Calculated properties

According to r2SCAN ΔSCF on r2SCAN+rVV10 geometries, a surface Hf atom (bonded to 6 O, and to F of the adsorbate; 1.3 Å below the adsorbate-free surface's top heavy atom) beside reacted CF2 (split into CF (on Hf and O) and F (on Hf)) on clean (-111) face of HfO2 in the monoclinic phase (coverage 0.76 per nm²) (remark: its lab check passed, but had no case like this; other products may be lower; less sure for a transition metal in a compound) has a core-level Hf 4f7/2 binding-energy shift (relative to the substrate's own line) of -0.12 eV, an initial-state part of the Hf 4f7/2 shift (relative to the substrate's own line) of -0.36 eV and a final-state (screening) part of the Hf 4f7/2 shift (relative to the substrate's own line) of 0.24 eV.